DFT results

## ZnInGa2As3Te(010) surface (space group Pmn21)
band alignment (HSE06, as a correction to r2SCAN+rVV10) results
limiting barrier from rutile TiO2 by HSE06: -3.24 eV
barrier for holes from rutile TiO2 by HSE06: -3.24 eV
barrier for electrons from rutile TiO2 by HSE06 at the most stable face: 0.90 eV

## ordered Ga0.5Al0.5GeTe0.25Se0.75(0001) surface (space group R3m)
band alignment (HSE06, as a correction to r2SCAN+rVV10) results
remark: from the mean of two unlike faces
limiting barrier from rutile TiO2 by HSE06: -3.61 eV
barrier for holes from rutile TiO2 by HSE06: -3.61 eV
barrier for electrons from rutile TiO2 by HSE06 at the most stable face: 1.14 eV